According to HISS, tetragonal AuRu₂Y₃(110) surface [#123] (7.2-Å-thick slab) has a calculated energy band gap of 0.00 eV. According to HSE06, a neutral vacant O site (next to 1 Pt and 2 Sn) in a sheet of PtSnO₄ (calculated in a cell of 36 atoms) has an out-of-plane distance between the outermost atoms of 2.138 Å, a mean outward NN displacement Δr around the defect of 0.011 Å and a largest displacement of a host atom of 0.316 Å.